First-principles data

Within HSE06, F at the O position (next to 4 Be) in CuBe<sub>3</sub>O<sub>4</sub> in #38 (1-in-16 replacement) is found to have a total magnetization of the cell of 3 μ_B and a largest single-site spin moment (m<sub>max</sub>) of 0.675 μ_B. A neutral Br vacancy in vacancy-ordered double perovskite Cs2SnBr6 in Fm-3m (36-atom cell) was studied in PBEsol (remark: doubtful: the moment doesn't fit the electron count, so bands are partly filled on this k-mesh), where its total magnetization of the cell equals 0.503 μ_B and its largest single-site spin moment (m<sub>max</sub>) equals 0.129 μ_B. Within LDA, a neutral Mo vacancy (site 1 of 4) in MoSSe in #156 (36 atoms per supercell) (remark: doubtful) is found to have a total magnetization of the cell of 0.000 μ_B. Co at the Fe position in FeLa<sub>2</sub>LiO<sub>6</sub> in #148 (1-in-4 replacement) was studied in r2SCAN (remark: doubtful: two programs disagree under PBEsol), where its total magnetization of the cell equals 11 μ_B. Al substituting for Sn (site 2 of 2) in Ti2Sn2S7Se in P3m1 (1 in 6) was studied in PBE (remark: doubtful: the moment doesn't fit the electron count, so bands are partly filled on this k-mesh), where its total magnetization of the cell equals 0.614 μ_B and its largest single-site spin moment (m<sub>max</sub>) equals 0.051 μ_B. Within r2SCAN, a neutral Hf vacancy (next to 4 N and 3 O) in Hf2N2O in C2/m (30-atom cell) is found to have a total magnetization of the cell of 2 μ_B and a largest single-site spin moment (m<sub>max</sub>) of 0.314 μ_B. Within SCAN, a neutral In vacancy (site 2 of 4) in In4AlAs5 in Cm (30-atom cell) (remark: doubtful) is found to have a total magnetization of the cell of 0.977 μ_B. Fe substituting for Al (site 2 of 2) in Al3BN4 in Cmc21 (1 in 18) was studied in PBE, where its total magnetization of the cell equals 5 μ_B and its largest single-site spin moment (m<sub>max</sub>) equals 3.279 μ_B. Within HSE06, a neutral As vacancy in In2PAs in P-4m2 (32-atom cell) (remark: doubtful) is found to have a total magnetization of the cell of 1 μ_B. A neutral Nb antisite on the Co site in Co<sub>4</sub>NbTi in #216 (24 atoms per supercell) was studied in PBE (remark: doubtful), where its total magnetization of the cell equals 0.008 μ_B and its degree of spin polarisation around E<sub>F</sub> equals -4.71 %. Within PBE, Pb substituting for Ga (next to 3 As and 1 Sb) in Ga3SbAs2 in P3m1 (8.33% Pb) (remark: doubtful) is found to have a total magnetization of the cell of 0.193 μ_B and a largest single-site spin moment (m<sub>max</sub>) of 0.016 μ_B. Within PBE, a neutral C vacancy in a sheet of GeC (32-atom cell) (remark: doubtful: the moment doesn't fit the electron count, so bands are partly filled on this k-mesh) is found to have a total magnetization of the cell of 0.500 μ_B and a largest single-site spin moment (m<sub>max</sub>) of 0.039 μ_B. Within r²SCAN+D3(BJ)-ATM, a neutral Ge vacancy (site 3 of 3) in SnGe<sub>3</sub>Si<sub>2</sub>N<sub>8</sub> in #6 (28 atoms per supercell) is found to have a total magnetization of the cell of 4 μ_B and a largest single-site spin moment (m<sub>max</sub>) of 0.702 μ_B. A neutral Y vacancy (site 2 of 3) in InSc<sub>4</sub>Y<sub>3</sub>N<sub>8</sub> in #47 (32 atoms per supercell) was studied in LDA (remark: doubtful: the moment doesn't fit the electron count, so bands are partly filled on this k-mesh), where its total magnetization of the cell equals 0.513 μ_B and its largest single-site spin moment (m<sub>max</sub>) equals 0.059 μ_B. A neutral Te vacancy in ZnCoTe<sub>2</sub> in #115 (biaxially strained by +3% in the (001) plane, cell of 32 atoms) was studied in r2SCAN, where its total magnetization of the cell equals 0.000 μ_B and its largest single-site spin moment (m<sub>max</sub>) equals 2.103 μ_B. Neutral interstitial Al in kalsilite (AlKSiO<sub>4</sub>) in #173 (42 atoms per supercell) was studied in r2SCAN, where its total magnetization of the cell equals 1 μ_B and its largest single-site spin moment (m<sub>max</sub>) equals 0.273 μ_B. A neutral Cu antisite on the S site (next to 1 Al and 3 Cr) in Cr<sub>4</sub>AlCuS<sub>8</sub> in #119 (28 atoms per supercell) was studied in r2SCAN (remark: doubtful: the moment doesn't fit the electron count, so bands are partly filled on this k-mesh), where its total magnetization of the cell equals 24.89 μ_B and its largest single-site spin moment (m<sub>max</sub>) equals 2.834 μ_B. Within PBE+D3, C at the N position (site 2 of 4) in Si<sub>2</sub>GeN<sub>4</sub> in #11 (1-in-16 replacement) is found to have a total magnetization of the cell of 1 μ_B and a largest single-site spin moment (m<sub>max</sub>) of 0.391 μ_B. In at the Zn position (site 2 of 4) in Zn<sub>3</sub>S<sub>2</sub>Se in #146 (1-in-12 replacement) was studied in PBEsol+D3 (remark: doubtful), where its total magnetization of the cell equals 0.331 μ_B and its largest single-site spin moment (m<sub>max</sub>) equals 0.105 μ_B. A neutral W antisite on the S site (site 2 of 6) in MoW<sub>2</sub>S<sub>6</sub> in #8 (36 atoms per supercell) was studied in rVV10, where its total magnetization of the cell equals 2 μ_B. Within revPBE, N at the O position (next to 3 Ca and 3 Sr) in CaSr<sub>2</sub>O<sub>3</sub> in #164 (biaxial ε<sub>∥</sub> = -2.4% in (0001) ({111} in cubic indices), 16.7% N) is found to have a total magnetization of the cell of 1 μ_B and a largest single-site spin moment (m<sub>max</sub>) of 0.332 μ_B. Br at the S position (site 3 of 4) in WMoS<sub>2</sub>Te<sub>2</sub> in #156 (x_Br = 8.33%) was studied in LDA (remark: doubtful), where its total magnetization of the cell equals 0.301 μ_B and its largest single-site spin moment (m<sub>max</sub>) equals 0.069 μ_B. Within PBEsol, a neutral Si vacancy in LuScSi2O7 in C2 (33-atom cell) is found to have a total magnetization of the cell of 4 μ_B and a largest single-site spin moment (m<sub>max</sub>) of 0.903 μ_B. N at the C position (site 3 of 6) in TiSiC<sub>2</sub> in #156 (x_N = 16.7%) was studied in RPBE (remark: doubtful), where its total magnetization of the cell equals 0.222 μ_B and its largest single-site spin moment (m<sub>max</sub>) equals 0.100 μ_B.